First-principles data

At the GGA-PBEsol level, HfTaW2Si2 (Fmm2) shows a bulk modulus of 232 GPa.
According to DFT-LDA, a sheet of MnS2 (remark: doubtful: the moment doesn't fit the electron count, so bands are partly filled on this k-mesh) has a calculated gap between filled and empty levels of 0.000 eV.
At the r²SCAN+rVV10 level, P substituting for O (site 1 of 2) in WV2O6 (P42/mnm) (1 in 24) shows a substitution energy of 7.26 eV.
According to GGA-PBEsol, Zr3Fe4In (C2/m) has a calculated band gap of 0.00 eV.
At the GGA-PBEsol level, the Zn_Ag defect in Ag2V3S6Te (P-62m, no. 189) (1 in 6) shows a substitution energy of -0.26 eV.
At the MS1 level, Ta4N5 (I4/m, no. 87) shows a density of states within about 0.4 eV of the Fermi level of 0.181 states/eV per atom.
According to WC, Ti substituting for Hf in a sheet of HfS2 (25% Ti) has an ionization potential of 6.19 eV.
At the r²SCAN+SOC level, the (100) face of Y3GeC (Cmcm, no. 63) (3.7 Å film) shows a density of states within about 0.4 eV of the Fermi level of 0.763 states/eV per atom.